Calculated properties

crystal	space group	case	method	remark	result
inverse spinel Zn₂SnO₄	No. 91	Mo atom occupying a Zn lattice site, lattice site of multiplicity 4 and Wyckoff letter a, bonded to 6 O, bond lengths averaging 2.13 Å	r2SCAN	-	distance from the Mo atom to its nearest neighbour, O (charge +1) 2.08 Å; displacement of the Mo atom from the lattice site (charge +1) 0.08 Å
rutile GeO₂	-	interstitial Mo atom	r2SCAN	-	distance from the Mo atom to its nearest neighbour, O (charge +6) 1.75 Å; distance from the Mo atom to its nearest neighbour, O (charge +5) 1.78 Å; distance from the Mo atom to its nearest neighbour, O (charge +3) 1.90 Å; distance from the Mo atom to its nearest neighbour, O (charge +2) 1.96 Å
α-NbO₂	-	interstitial Mo atom	DD-RSH-CAM	this charge state isn't settled	distance from the Mo atom to its nearest neighbour, O (charge +4) 2.08 Å; distance from the Mo atom to its nearest neighbour, O (charge +2) 2.07 Å